First-principles data

Within r2SCAN+rVV10, Sc₂SCl₂ in P-3m1, #164 is found to have a magnetic moment of 0.00 μB/atom.
Within r2SCAN+rVV10, CsScP2S6 in P312 is found to have a magnetic moment of 0.00 μB/atom.
Nb₃C in Pmmn, #59 was studied in r2SCAN meta-GGA, where its magnetic moment equals 0.00 μB/atom.
Within r2SCAN meta-GGA, CaAu₂O₆ in P-31m, #162 is found to have a magnetic moment of 0.00 μB/atom.
Within r2SCAN meta-GGA, Ru2Os4Ir in P63/mmc is found to have a magnetic moment of 0.00 μB/atom.
Hg₂AuAlTe₄ in I-42m, #121 was studied in r2SCAN+rVV10, where its magnetic moment equals 0.00 μB/atom.
LiMoRuIn in F-43m, #216 was studied in r2SCAN+rVV10, where its magnetic moment equals 0.00 μB/atom.
MoAlGe₂ in P4₂nm, #102 was studied in r2SCAN meta-GGA, where its magnetic moment equals 0.00 μB/atom.
Within r2SCAN meta-GGA, Mg₂MnAu₃Sb₃ in I-4m2, #119 is found to have a magnetic moment of 0.00 μB/atom.
Within r2SCAN+rVV10, Pt₂HfS₆ in C2/m, #12 is found to have a magnetic moment of 0.00 μB/atom.
Within r2SCAN meta-GGA, LaNF in C2/m is found to have a magnetic moment of 0.00 μB/atom.
KAgMo₆S₆ in P-6, #174 was studied in r2SCAN meta-GGA, where its magnetic moment equals 0.00 μB/atom.
Within r2SCAN meta-GGA, HfGe2 in Fddd is found to have a magnetic moment of 0.00 μB/atom.
Ba₂UO₅ in Pnma, #62 was studied in r2SCAN+U, where its magnetic moment equals 0.00 μB/atom.
gallium(II) oxide in Pnnm, #58 was studied in r2SCAN meta-GGA, where its magnetic moment equals 0.00 μB/atom.
Within r2SCAN+U, titanium(II) oxide in P6₃/mmc, #194 is found to have a magnetic moment of 0.00 μB/atom.
Within HSE06 hybrid DFT, Be₂GeS₄ in I-4, #82 is found to have a magnetic moment of 0.00 μB/atom.
Ba₂LaGaO₅ in P2₁/c, #14 was studied in r2SCAN meta-GGA, where its magnetic moment equals 0.00 μB/atom.
Within r2SCAN meta-GGA, LiSbS₂ in R-3m, #166 is found to have a magnetic moment of 0.00 μB/atom.
Within r2SCAN meta-GGA, YFe₃RhAs₁₂ in P2₁/m, #11 is found to have a magnetic moment of 0.00 μB/atom.
OsTc₃N₂ in P6₃/mmc, #194 was studied in r2SCAN meta-GGA, where its magnetic moment equals 0.00 μB/atom.
Within r2SCAN meta-GGA, beryl (Be₃Al₂Si₆O₁₈) is found to have a magnetic moment of 0.00 μB/atom.
Within HSE06 hybrid DFT, GaHfNbO6 in Pc is found to have a magnetic moment of 0.00 μB/atom.
Within HSE06 hybrid DFT, Be₂BPN₄ in I-4, #82 is found to have a magnetic moment of 0.00 μB/atom.